{"formula": "PdSnS4", "sg": "C2/m", "case": "neutral Sn-on-Pd antisite, 36-atom cell", "xc": "DD-PBE0", "theoretical largest eigenvalue gap in the neighborhood of the Fermi level [eV]": 1.048, "theoretical gap between the highest occupied and lowest unoccupied levels [eV]": 1.048}
{"formula": "YCo₄Sn₆", "sg": "I-42m", "case": "(001) surface plane, thickness t = 13.9 Å", "xc": "HSE", "remark": "doubtful: it includes the strain energy of another functional's geometry", "E_surf [J m-2]": 1.11}
{"formula": "Sn₄GeTe₅", "sg": "C2/m", "case": "neutral Sn on the Te site (Sn_Te) (site 3 of 3), vs. pure elements, 30 atoms/cell", "xc": "SCAN", "remark": "doubtful: it includes the strain energy of another functional's geometry", "formation energy [eV]": 0.95}
{"formula": "Hf3Ti2C2N3", "sg": "Imm2", "case": "(010) surface, 8.9 Å film", "xc": "r2SCAN+SOC", "WF [eV]": 2.76}
{"formula": "Ta₄NbW₃Ir₂", "sg": "Amm2", "xc": "MACE-MPA-0 (machine-learned potential)", "highest Γ-point phonon frequency of the simulation cell [1/cm]": 208.3}
{"formula": "InAlTe₃", "sg": "R3m", "xc": "r2SCAN+rVV10", "remark": "doubtful: the result may have an error that comes from the set-up or the analysis", "electronic DOS in a window of about ±0.4 eV centered on the Fermi energy [states/eV per atom]": 0.289}
{"formula": "Zr₆IrCu₅", "sg": "Cmmm", "case": "(010) surface plane, thickness t = 20.4 Å", "xc": "GGA-PBEsol", "WF [eV]": 3.77}
{"formula": "NbMoSe₂Te₂", "sg": "P-6m2", "case": "Fe atom occupying a Nb lattice site (Fe_Nb), 1-in-4 replacement", "xc": "r²SCAN", "remark": "doubtful: it includes the strain energy of another functional's geometry", "substitutional energy [eV]": 2.60}
{"formula": "InGaP2", "sg": "P-4m2", "case": "Te substituting for P (next to 4 In), 1 in 12", "xc": "PET-OMAD-S (machine-learned potential)", "substitutional energy [eV]": 0.45}
{"formula": "Y₃Rh₂ZnAu₂", "sg": "Ama2", "xc": "r²SCAN", "density ρ [g/cm^3]": 9.399, "avg. NN distance rNN [Å]": 2.734, "lattice parameter a [Å]": 7.498, "b-axis lattice constant [Å]": 12.27, "lattice constant c [Å]": 7.161, "mean nearest-neighbour (NN) distance of gold for a coordination number of 10 [Å]": 3.037}
{"formula": "CrNiGe", "sg": "Cmcm", "case": "neutral Ge on the Cr site (Ge_Cr), vs. pure elements, 24 atoms/cell", "xc": "r²SCAN", "remark": "doubtful: it includes the strain energy of another functional's geometry", "formation energy [eV]": 1.92}
{"formula": "Pd2AuCu2", "sg": "C2/m", "case": "(001) surface, 8.6 Å film", "xc": "r²SCAN", "WF [eV]": 4.61}
{"formula": "Rh₃Al", "sg": "P4/mbm", "case": "Co atom occupying a Rh lattice site (Co_Rh) (12-fold site), 1-in-24 replacement", "xc": "GGA-PBEsol", "electronic DOS in a window of about ±0.4 eV centered on the Fermi energy [states/eV per atom]": 0.890, "spin polarization ratio near the Fermi energy [%]": -4.35, "total spin moment per cell [Bohr magnetons]": 0.912, "maximum local spin moment [Bohr magnetons]": 0.977}
{"formula": "FrNa₂P", "sg": "Pmmn", "xc": "PET-MAD-S 1.6 (machine-learned potential)", "atomic volume [Å^3/atom]": 32.2}
{"formula": "Ge₂Bi₂Te₅", "sg": "R3m", "case": "Cd atom occupying a Bi lattice site (Cd_Bi) (site 2 of 2), 1-in-8 replacement", "xc": "r2SCAN+rVV10", "substitutional energy [eV]": -0.32}
{"formula": "Ba₂SiTe₄", "sg": "P2₁/m", "case": "Sr atom occupying a Ba lattice site (Sr_Ba) (site 2 of 2), 1-in-8 replacement", "xc": "vdW-DF", "remark": "doubtful: it includes the strain energy of another functional's geometry", "substitutional energy [eV]": 0.51}